Simulation summary

* Mo5Nb2Ta (Fmmm, #69): PBEsol theoretical bandgap energy 0.0 eV